First-principles data

According to r²SCAN, ZrO₂ in the tetragonal P42/nmc structure with Ba replacing 6.25% of the cations, charge-balanced by vacancies on 3.12% of the O sites (polar-phase (111) in-plane lattice, ε∥ = 0%, this phase in its lowest-energy epitaxial orientation, single quasirandom Zr₃₀Ba₂O₆₂ supercell) (remark: the same calculation in r2SCAN+rVV10 missed its lab check; the tetragonal cell is distorted, and is tetragonal only on average) has an energy relative to the polar orthorhombic Pca2_1 film of -11.0 meV per formula unit.